DFT results

Within r2SCAN, triclinic CsCa4Nb5WO20 (P-1, triclinic) is found to have an enthalpy of formation of -3.0 eV atom⁻¹.
Within r2SCAN, hexagonal lithium magnesium boride LiMg7B16 (P6/mmm, hexagonal) is found to have a volume per atom of 9 Å3/atom.